At the HSE06 hybrid DFT level, a neutral Ge vacancy (V_Ge) (site 4 of 4) in orthorhombic La2FeGe4 (Amm2) (periodic cell with 35 atoms) shows a density of states within about 0.4 eV of the Fermi level of 0.317 states/eV per atom, a spin polarisation near the Fermi level of 0.34 %, a net spin moment of the cell of 13.76 μB and a largest spin moment on one atom of 2.835 μB.

At the r2SCAN meta-GGA level, a neutral Si vacancy in MgMnSi (P4/nmm) (24-atom cell) shows a density of states within about 0.4 eV of the Fermi level of 0.525 states/eV per atom, a spin polarisation near the Fermi level of -12.31 %, a net spin moment of the cell of 23.17 μB and a largest spin moment on one atom of 3.188 μB.

According to N12, Zr substituting for Hf (site 2 of 2) in Hf3TiN4 (Cmmm) (16.7% Zr) has a density of states within about 0.4 eV of the Fermi level of 0.369 states/eV per atom.

At the SOGGA level, orthorhombic La4PtPd3 (Pmm2) shows a density of states within about 0.4 eV of the Fermi level of 0.740 states/eV per atom.

According to HSE06 hybrid DFT, Mn replacing Al (Mn_Al) (next to 1 C and 3 N) in rhombohedral Al8C3N4 (R-3m) (1/24 substitution) has a density of states within about 0.4 eV of the Fermi level of 0.069 states/eV per atom, a spin polarisation near the Fermi level of 33.52 % and a largest spin moment on one atom of 3.657 μB.

According to DFT (PBEsol), a neutral Au-on-Sn antisite defect (Au_Sn) (4-fold site) in tetragonal Sr2Au4AgSn3 (P-4m2) (periodic cell with 30 atoms) has a density of states within about 0.4 eV of the Fermi level of 0.404 states/eV per atom.

At the HSE06 hybrid DFT level, a neutral Au vacancy (V_Au) in rhombohedral Sc4AuAg2In (R-3m) (periodic cell with 32 atoms) shows a density of states within about 0.4 eV of the Fermi level of 0.567 states/eV per atom.

According to HSE06 hybrid DFT, a neutral Pt-on-Pd antisite defect (Pt_Pd) (14-fold site) in monoclinic BaPt4Pd8 (C2/m) (periodic cell with 26 atoms) has a density of states within about 0.4 eV of the Fermi level of 0.801 states/eV per atom.

According to r2SCAN meta-GGA, a neutral Si vacancy (site 3 of 3) in Hf3Co2Ni4Si6 (C2/m) (45-atom cell) has a density of states within about 0.4 eV of the Fermi level of 0.440 states/eV per atom, a spin polarisation near the Fermi level of -2.26 %, a net spin moment of the cell of 8.82 μB and a largest spin moment on one atom of 1.121 μB.

According to r2SCAN meta-GGA, a neutral In vacancy in GdPdIn (P31m) (27-atom cell) has a density of states within about 0.4 eV of the Fermi level of 0.597 states/eV per atom, a spin polarisation near the Fermi level of 1.33 %, a net spin moment of the cell of 66.92 μB and a largest spin moment on one atom of 7.221 μB.

At the HISS level, a neutral Al-on-La antisite defect (Al_La) (7-fold site) in orthorhombic La2AlSi (Pmc21) (periodic cell with 32 atoms) shows a density of states within about 0.4 eV of the Fermi level of 0.606 states/eV per atom.

At the HSE06 hybrid DFT level, I substituting for Se in AgCu8Se6 (R-3) (1 in 12) shows a density of states within about 0.4 eV of the Fermi level of 0.352 states/eV per atom.

At the DFT (PBEsol) level, orthorhombic TiCo2Ga3 (Cmcm) (remark: doubtful: the average over energy may be far from the value at the Fermi level itself, and can even change the other way) shows a density of states within about 0.4 eV of the Fermi level of 0.762 states/eV per atom.

At the BLYP level, In replacing Bi (In_Bi) in trigonal NiBiTe (P3m1) (1/9 substitution) shows a density of states within about 0.4 eV of the Fermi level of 0.472 states/eV per atom.

According to DFT-LDA, Ge replacing Al (Ge_Al) (site 1 of 6) in monoclinic ordered Ta0.25Nb0.75Al3 (P2/m) (1/24 substitution) has a density of states within about 0.4 eV of the Fermi level of 0.223 states/eV per atom.

According to r2SCAN meta-GGA, a neutral Mn-on-Cu antisite defect (Mn_Cu) (4-fold site) in rhombohedral Mn3Cu3Se8 (R-3m) (periodic cell with 28 atoms) has a density of states within about 0.4 eV of the Fermi level of 0.455 states/eV per atom, a spin polarisation near the Fermi level of 52.58 %, a net spin moment of the cell of 22.9 μB and a largest spin moment on one atom of 4.077 μB.